Cu2Au8Al3 (space group Cmmm) was studied in r²SCAN, where its permittivity at 633 nm (ε1) equals -20 and its permittivity at 633 nm (ε2) equals 10.
Within r²SCAN, YMg<sub>2</sub>As<sub>2</sub> (space group P-3m1) is found to have a colour CIELAB (L*) of 56, a colour CIELAB (a*) of 0.00, a colour CIELAB (b*) of -16 and a colour CIELAB (C*) of 16.
Within HSE, Ba<sub>2</sub>ScRhO<sub>6</sub> (space group Fm-3m) is found to have a calculated band gap of 0.84 eV.
RbZn<sub>3</sub>F<sub>9</sub> (space group P6/mmm) was studied in r²SCAN, where its volume equals 13.9 Å³ per atom.
Within r²SCAN, Fe<sub>2</sub>PdPt<sub>4</sub>Cu (space group P4mm) is found to have a plasma frequency of 6.23 eV, a rms Fermi velocity of 5.49 ×10⁵ m/s, a resistivity times mean free path of 7.88 ×10⁻¹⁶ Ω m², a lowest plasma frequency of 4.36 eV, a highest plasma frequency of 6.97 eV and a resistivity times mean free path along best axis of 6.05 ×10⁻¹⁶ Ω m².
Within r2SCAN+rVV10, C10H7Br3N2O (space group P-1) is found to have an electrons per atom (filled shells, C 2p) of 2.7, a band centre from the valence band top (filled shells, C 2p) of -5.12 eV, an electrons per atom (filled shells, H 1s) of 0.7, a band centre from the valence band top (filled shells, H 1s) of -5.83 eV, an electrons per atom (filled shells, O 2p) of 4.5 and a band centre from the valence band top (filled shells, O 2p) of -2.71 eV.
Within r2SCAN+rVV10, La<sub>2</sub>SnP (space group Cmcm) is found to have an absorption of a small sphere in water (400 to 700 nm) of 12 μm²/μm³ and an absorption of a small sphere in water (700 to 1350 nm) of 6.5 μm²/μm³.
Sn3PS4Cl3 (space group R3) was studied in r2SCAN+rVV10, where its mean Bader charge (Sn) equals 1.23 e, its mean Bader charge (P) equals 1.62 e, its mean Bader charge (S) equals -0.82 e and its mean Bader charge (Cl) equals -0.67 e.